Simulation summary

DFT (PBEsol) predicts that BaSrZr2O6 [Amm2] (-1.5% uniaxial strain along [010]) has a d_max from Sr to its first coordination shell of 3.235 Å and an average lateral strain of 0.431 %. DFT-LDA predicts that BaSrTiSnO6 [Pmmm, #47] (+1.2% biaxial strain parallel to (100)) has a d_max from Sr to its first coordination shell of 2.856 Å and a strain perpendicular to the (100) plane of -0.722 %. r2SCAN meta-GGA predicts that SrCu2O3 [Cmmm, #65] has a d_max from Sr to its first coordination shell of 2.634 Å. DFT (PBE) gives orthorhombic SrSnO3 [Pnma] (-1% uniaxial strain along [010]) a d_max from Sr to its first coordination shell of 2.883 Å and an average lateral strain of 0.278 %. r2SCAN meta-GGA gives SrCaC2O6 [Pmc2_1, #26] (+1.5% biaxial strain parallel to (001)) a d_max from Sr to its first coordination shell of 2.832 Å and a strain perpendicular to the (001) plane of -1.714 %. r2SCAN meta-GGA gives Sr3ZrHfTiO9 [Amm2, #38] (P = 3 GPa) a d_max from Sr to its first coordination shell of 2.956 Å and a volume change of -1.648 %. DFT (PBE) gives BaSrAl8 [Cmmm] (-0.8% uniaxial strain along [100]) a d_max from Sr to its first coordination shell of 3.612 Å and an average lateral strain of 0.152 %. DFT (PBE) predicts that Sr4ScNbO8 [C2/m, #12] (uniaxial [010] strain of +1%) has a d_max from Sr to its first coordination shell of 3.021 Å and an average lateral strain of -0.211 %. DFT (PBE) predicts that BaSr2Ru3O9 [Cmmm] (-1.5% biaxial strain in the (100) plane) has a d_max from Sr to its first coordination shell of 2.855 Å and a strain perpendicular to the (100) plane of 1.260 %. r2SCAN meta-GGA predicts that SrTiNi2Zn [Amm2, #38] has a d_max from Sr to its first coordination shell of 3.371 Å. DFT (PBE) gives SrAg2 [Imma, #74] (+3% biaxial strain parallel to (001)) a d_max from Sr to its first coordination shell of 4.241 Å and a strain perpendicular to the (001) plane of -2.720 %. DFT (PBEsol) gives SrPbTi2O6 [Pmm2, #25] a d_max from Sr to its first coordination shell of 2.908 Å. DFT (PBEsol) predicts that SrHfMo2P6 [Pma2, #28] (+1% biaxial strain parallel to (001)) has a d_max from Sr to its first coordination shell of 3.315 Å and a strain perpendicular to the (001) plane of -0.562 %. DFT (PBE) gives BaSrRu2O6 [Amm2, #38] (uniaxial [100] strain of +2%) a d_max from Sr to its first coordination shell of 2.650 Å and an average lateral strain of -0.649 %. DFT (PBEsol) predicts that SrCaTiSnO6 [Pmmm, #47] (P = 2.5 GPa) has a d_max from Sr to its first coordination shell of 2.799 Å and a volume change of -1.383 %. DFT (PBE) predicts that SrTiO3 [Amm2, #38] (+1% biaxial strain parallel to (010)) has a d_max from Sr to its first coordination shell of 2.978 Å and a strain perpendicular to the (010) plane of -0.499 %. DFT (PBEsol) gives Ba2SrTi3O9 [Cmmm] a d_max from Sr to its first coordination shell of 2.791 Å. DFT (PBE) gives Sr2HfTiO6 [Amm2] (-3% biaxial strain in the (100) plane) a d_max from Sr to its first coordination shell of 3.015 Å and a strain perpendicular to the (100) plane of 1.782 %.